RaCeN2 [P63/mmc] was studied in r²SCAN, where its electron effective mass m* equals 0.68 m0.
Within r²SCAN+rVV10, rhombohedral MnPt$_3$Se$_8$ [R$\bar{3}$m, rhombohedral] is found to have an electron effective mass m* of 0.54 m0.
Within r²SCAN+rVV10, tetragonal Li$_3$SbSe$_4$ [I$\bar{4}$2m, tetragonal] is found to have an electron effective mass m* of 0.84 m0.
Within r²SCAN+U, MnMoO4 [Cmcm] is found to have an electron effective mass m* of 8.50 m0.